When the (11-20) ZrTiVN3 surface [P3m1] (4.6 Å thick layer) is calculated with DFT (PBEsol), the calculated band gap Eg is 0.0 eV. We ran DFT (PBEsol) on the (110) chalcopyrite copper aluminum disulfide surface (3.8 Å thick layer) (remark: doubtful: it includes the strain energy of another functional's geometry) and found that its surface energy is 0.6 J m⁻².